Task: estimate the PBEsol result for a (001)-oriented surface of Fe2MoB4 (Immm) (slab thickness = 18.8 Å).
Answer: magnetic moment per atom 0.3 μB/atom

Task: estimate the PET-OMAD-S (machine-learned potential) result for neutral selenium on the sulfur site in W3TaS2Se6 (P-6m2) (pure-element reservoirs, 48-atom supercell) (remark: doubtful: it includes the strain energy of another functional's geometry).
Answer: formation energy 0.3 eV